TiSnBa2O6 in Fm-3m, #225, -1% uniaxial strain along [110]
functional: rigid-ion Morse (force field)
V/N: 13.3 Å³/atom

V2Se5 in I4/mmm, #139, at 2 GPa
functional: PET-MAD-S 1.6 (machine-learned potential)
V/N: 32.5 Å³/atom

Zr2HfN3 in C2/m, #12, C2/m order with 44% unlike pairs
functional: PBEsol
V/N: 11.6 Å³/atom

ZrHf2O6 in P-3m1, #164
functional: PET-MAD-S 1.6 (machine-learned potential)
V/N: 10.8 Å³/atom